{"formula": "Pb3CdTe4", "sg": "R-3m", "xc": "HSE06", "volume [Å³/atom]": 32.8}
{"formula": "Tl2SnSeTe", "sg": "P21/m", "xc": "r2SCAN", "electron effective mass [m_e]": 0.20}
{"formula": "Ga2SiSe", "sg": "Pmm2, no. 25", "xc": "vdW-DF-cx", "energy relative to the I-42d order [meV/atom]": 14.47}
{"formula": "strontium manganese niobium oxide (Sr2MnNbO6)", "sg": "Fm-3m, no. 225", "xc": "HLE17", "density of states within about 0.2 eV of the Fermi level [states/eV per atom]": 0.157, "spin polarisation near the Fermi level [%]": 100, "largest spin moment on one atom [μB]": 3.893}
{"formula": "Mo-W-Pt-Cu compound Mo2WPt6Cu3", "sg": "Cmmm, no. 65", "case": "(001) biaxial strain, ε_∥ = +2%, ε_⊥ = 0", "xc": "PBEsol", "density of states within about 0.4 eV of the Fermi level [states/eV per atom]": 0.568, "energy relative to the unstrained cell [meV/atom]": 18.99, "mean in-plane stress, positive in tension [GPa]": 10.07}
{"formula": "Ta-Ti compound TaTi6", "sg": "I4/mmm, no. 139", "xc": "PET-MAD-S 1.6 (machine-learned potential)", "remark": "without LO-TO splitting", "highest zone-center phonon [cm-1]": 217}
{"formula": "BaSr2AlO4F", "sg": "I4/mcm, no. 140", "case": "-2.4% biaxial strain parallel to (110)", "xc": "HSE06", "lattice constant a [Å]": 6.881, "lattice constant c [Å]": 10.93, "density [g/cm³]": 5.429, "mean distance to the nearest neighbour [Å]": 2.112, "shortest distance from F to its first shell of neighbours [Å]": 2.517, "longest distance from F to its first shell of neighbours [Å]": 3.124}
{"formula": "Zr2S3Se", "case": "sheet", "xc": "PBEsol", "electron affinity [eV]": 5.35}
{"formula": "calcium indium oxide (Ca6In2O)", "sg": "Fm-3m, no. 225", "case": "+1% biaxial strain parallel to (110)", "xc": "HSE03", "volume [Å³/atom]": 28.3}
{"formula": "Mn3Cu2Ag3", "sg": "Immm", "xc": "PBEsol", "formation energy [eV/atom]": 0.30}
{"formula": "strontium chromium oxide (SrCr2O5)", "sg": "P2_1/m, no. 11", "xc": "HISS", "remark": "doubtful", "hole mass (harmonic mean over directions) [m_e]": 2.143}
{"formula": "zirconium niobium magnesium carbide (Zr3NbMg2C2)", "sg": "P3m1, no. 156", "case": "P3m1 site ordering, fraction of unlike pairs = 17%", "xc": "r2SCAN+SOC", "density of states within about 0.4 eV of the Fermi level [states/eV per atom]": 0.675}
{"formula": "Fe-Cu compound Fe7Cu", "sg": "Fm-3m, no. 225", "xc": "r2SCAN", "remark": "doubtful: the average over energy may be far from the value at the Fermi level itself, and can even change the other way", "density of states within about 0.2 eV of the Fermi level [states/eV per atom]": 0.839}
{"formula": "Mg2STe", "sg": "Pmc2_1, no. 26", "xc": "PBEsol", "density [g/cm³]": 3.153, "mean distance to the nearest neighbour [Å]": 2.536, "lattice constant a [Å]": 4.305, "lattice constant b [Å]": 7.401, "lattice constant c [Å]": 6.885, "mean distance from the Mg site to its 4 nearest neighbours [Å]": 2.620}
{"formula": "yttrium nickel indium germanide (Y2Ni3InGe4)", "sg": "P-4m2, no. 115", "xc": "r2SCAN", "formation energy [eV/atom]": -0.62}
{"formula": "W-Ru-Pt compound W2RuPt", "sg": "P4/mmm, no. 123", "case": "with the lattice vectors of W2RuNi", "xc": "SCAN", "calculated band gap [eV]": 0.00}
{"formula": "Ru-Au-Al compound RuAu6Al", "sg": "P4/mmm, no. 123", "xc": "PBEsol", "density [g/cm³]": 16.71, "mean distance to the nearest neighbour [Å]": 2.797, "lattice constant a [Å]": 4.164, "lattice constant c [Å]": 7.510, "mean distance from the Ru site to its 12 nearest neighbours [Å]": 2.858}
{"formula": "C16H14IN3S2", "sg": "P1, no. 1", "xc": "rVV10", "remark": "doubtful: the cell isn't fully relaxed", "hole mass (harmonic mean over directions) [m_e]": 6.830}
{"formula": "Pu-Al compound PuAl3", "sg": "Pm-3m, no. 221", "case": "+3% biaxial strain parallel to (001)", "xc": "r2SCAN+SOC", "density of states within about 0.4 eV of the Fermi level [states/eV per atom]": 0.957, "largest spin moment on one atom [μB]": 4.972, "largest orbital moment on one atom, in size [μB]": 1.538}
{"formula": "Zr-Ta-Ru compound ZrTaRu2", "sg": "P4/mmm, no. 123", "case": "+1.2% uniaxial strain parallel to [100]", "xc": "r2SCAN+D3(BJ)-ATM", "density of states within about 0.2 eV of the Fermi level [states/eV per atom]": 0.802, "mean Fermi velocity [10⁵ m/s]": 3.477, "energy relative to the unstrained cell [meV/atom]": 2.127, "uniaxial stress, positive in tension [GPa]": 2.925}
{"formula": "Ir-Sn compound IrSn2", "sg": "Fm-3m, no. 225", "xc": "vdW-DF-C09", "calculated band gap [eV]": 0.00, "experiment": "band gap = 0 eV (a metal, no gap)"}
{"formula": "SnSi4O9", "sg": "C2", "case": "at 3 GPa", "xc": "PBEsol", "hole mass (harmonic mean over directions) [m_e]": 2.647}
{"formula": "Si2CGe", "sg": "Cm", "case": "+1.5% biaxial strain in the (001) plane", "xc": "PET-OMat-S (machine-learned potential)", "volume [Å³/atom]": 15.7}
{"formula": "niobium iron arsenide (NbFeAs)", "sg": "P-62m, no. 189", "xc": "PET-OMat-S (machine-learned potential)", "remark": "not the ground state", "volume [Å³/atom]": 14.3}